Calculated properties

## AlY₂Sc₂N₅ [R3m], biaxially strained by +2.25% in the (0001) plane
PBE results
elastic strain energy: 15.28 meV atom⁻¹
mean in-plane normal stress in the tension-positive convention: 8.591 GPa

## HfSnSiO₆ [P2], uniaxially strained by -3% along [010]
LDA results
elastic strain energy: 2.005 meV atom⁻¹
uniaxial stress (tension positive): -1.006 GPa

## Ti3Se2O4 [C2], +1.5% biaxial strain in the (001) plane
PET-OMat-S (machine-learned potential) results
elastic strain energy: 1.305 meV atom⁻¹
mean in-plane normal stress in the tension-positive convention: 0.560 GPa

## CuNiV [Imm2], uniaxially strained by +3% along [001]
PET-OMat-S (machine-learned potential) results
elastic strain energy: 6.819 meV atom⁻¹
uniaxial stress (tension positive): 5.718 GPa

## fcc gold, biaxially strained by -0.75% in the (001) plane
PET-OMat-S (machine-learned potential) results
elastic strain energy: 0.129 meV atom⁻¹
mean in-plane normal stress in the tension-positive convention: -0.171 GPa

## SnGeSi₂O₈ [P1], biaxially strained by +0.5% in the (001) plane
PBE results
elastic strain energy: -0.073 meV atom⁻¹
mean in-plane normal stress in the tension-positive convention: 0.163 GPa

## cuprite dicopper oxide, biaxially strained by +4.5% in the (001) plane
PBEsol results
elastic strain energy: 7.522 meV atom⁻¹

## Ti₂Zr₂HfN₅ [Immm], biaxially strained by -1% in the (001) plane
PET-OMat-S (machine-learned potential) results
elastic strain energy: 3.340 meV atom⁻¹
mean in-plane normal stress in the tension-positive convention: -4.870 GPa